DFT results

SrLaZn2Si2 (P-3m1, #164)
functional: PBEsol
remark: without LO-TO splitting
highest optical phonon frequency at Γ: 319 cm^-1